Simulation summary

InGa4AlN6 in Pmm2, temperature: 300, bands: hse06, carriers: holes, doping: 19 by phonons at Γ and the response to a field (r2SCAN) => static dielectric constant used in AMSET 10.1, effective polar phonon frequency in energy units 86 meV
γ′-V2O5, temperature: 900, bands: hse06, carriers: electrons, doping: 19 by phonons at Γ and the response to a field (r2SCAN+rVV10) => static dielectric constant used in AMSET 22.9, effective polar phonon frequency in energy units 79 meV